At the DFT-PBEsol level, Cd₄Se₃Te (Cm, no. 8) shows a lowest zone-center optical phonon frequency (negative if imaginary) of 28.89 1/cm.

At the DFT-PBEsol level, TiRhAs (P-62m) shows a lowest zone-center optical phonon frequency (negative if imaginary) of 79.10 1/cm.

According to DFT-r2SCAN, CuZn₃Te₄ (P-43m, no. 215) (biaxial ε∥ = -2%, (110) plane) has a lowest zone-center optical phonon frequency (negative if imaginary) of 56.50 1/cm.

At the PET-MAD-S 1.6 (machine-learned potential) level, Au₃CuAg₂ (C2/m, no. 12) shows a lowest zone-center optical phonon frequency (negative if imaginary) of 59.77 1/cm.

According to SevenNet-0 (machine-learned potential), CdLaLuSiO6 (R3) has a lowest zone-center optical phonon frequency (negative if imaginary) of 99.54 1/cm.

At the DFT-PBEsol level, ZrTiAg₂Cu₂In₂ (P-4m2, no. 115) shows a lowest zone-center optical phonon frequency (negative if imaginary) of 39.46 1/cm, a basal-plane resistivity due to electron-phonon scattering at 300 K of 24.97 μΩ·cm, a 300 K lattice-scattering resistivity along c of 23.98 μΩ·cm, a λep of 0.341 and an electron MFP at 300 K of 5.769 nm.

At the DFT-r2SCAN level, LaPtSi₃ (I4mm, no. 107) shows a lowest zone-center optical phonon frequency (negative if imaginary) of 103.5 1/cm.

According to DFT-HSE06, B19′ NiTi (+2% [100] uniaxial strain, lateral dimensions fixed) has a lowest zone-center optical phonon frequency (negative if imaginary) of 158.2 1/cm.